First-principles data

1. hcp yttrium(10-10) slab in P6₃/mmc, 12.5 Å film: rVV10 calculated band gap 0.00 eV; vs measured: bulk Y (α, P63/mmc): band gap = 0 eV (a metal, no gap)
2. B₂NP in R3m: HSE06@PBE calculated smallest direct gap 2.305 eV
3. Pt₂Co₅Fe₃ in P4/mmm, Ga_Fe defect (site 1 of 2), 16.7% Ga: PBE lattice constant a 2.793 Å, lattice constant c 15.82 Å, mean distance from the doped site to its 8 nearest neighbours 2.473 Å, change in volume per atom 0.265 %
4. ScBC, film with its surfaces parallel to the (11-20) planes, about 7 Å thick: HSE06 (remark: doubtful: this k-mesh is coarse for a metal) work function 3.50 eV
5. Bi₂Te₂Se, 2D slab: HSE06 calculated band gap 1.39 eV
6. YCu in Pm-3m: WC density of states within about 0.4 eV of the Fermi level 0.724 states/eV per atom
7. MgSiO3 in C2/m: PBE0@PBE calculated band gap 7.31 eV; vs measured: MgSiO3 (enstatite, Pbca): band gap = 8.8 eV (300 K, normal-incidence specular reflectance)
8. Al₅W₃ in Pmmm, Cd_Al defect (site 3 of 4), 5% Cd: PBEsol density of states within about 0.4 eV of the Fermi level 0.558 states/eV per atom
9. SnTiBa₂O₆ in P4/mmm: r2SCAN (remark: doubtful: it includes the strain energy of another functional's geometry) formation energy -2.95 eV/atom
10. cubic tin dioxide(001) slab in Pa-3, 5.2 Å film: PBE ionization energy 7.29 eV; vs measured: SnO2 (P42/mnm): ionisation energy = 8.6 eV
11. tetragonal bismuth oxychloride, 2D slab, 3 layers: PBEsol+D3(BJ) electron affinity 4.96 eV
12. PdPtFe₆ in P4/mmm, Pt_Pd[0] defect, 32-atom cell: r2SCAN density of states within about 0.4 eV of the Fermi level 0.833 states/eV per atom, spin polarisation near the Fermi level -71.25 %, net spin moment of the cell 72.64 μB, largest spin moment on one atom 3.031 μB
13. antimony tribromide in R-3, Sn_Sb defect, 1 in 8: PBE+D3(BJ) substitution energy -0.06 eV
14. AlTlPAs in R3m: r2SCAN calculated gap between filled and empty levels 0.000 eV
15. PtRuGeSi in P2₁: r2SCAN volume 14.1 Å³/atom
16. ordered Sc₀.₇₅In₀.₂₅N in R-3m: LDA (remark: doubtful: it includes the strain energy of another functional's geometry) formation energy -1.70 eV/atom
17. La2Rh2Cd in P4/mbm, (100) surface, 3.8 Å film: PBEsol density of states within about 0.2 eV of the Fermi level 0.743 states/eV per atom
18. In2AlAs2Sb in Imm2: LDA volume 27.4 Å³/atom
19. NbZr₃O₈ in Pmm2, V_Zr[0] defect (site 2 of 2), 24-atom cell, from the pure elements: LDA formation energy 8.96 eV
20. rock-salt ZnO in Fm-3m, (001) surface, 10.7 Å film: PBEsol electron affinity 4.36 eV; vs measured: ZnO (P63mc): electron affinity = 4.35 eV (approximate)
21. Cs2MoTlF6 in Fm-3m: LDA net magnetic moment 0.30 μB/atom
22. ZrGe₂Si₃O₁₂ in P1: PBEsol mean electron effective mass 0.61 m_e
23. BaCr2As2 in I4/mmm, (101) surface, 11.5 Å film: PBEsol (remark: not the ground state) work function 4.08 eV
24. ZrAsBr in P3m1: PET-OMAD-S+D3(BJ) (machine-learned potential) shear modulus (Hill average) 25.84 GPa, Young's modulus (Hill average) 62.97 GPa, elastic constant C11 103.5 GPa, elastic constant C12 29.02 GPa, elastic constant C13 8.22 GPa, elastic constant C33 58.08 GPa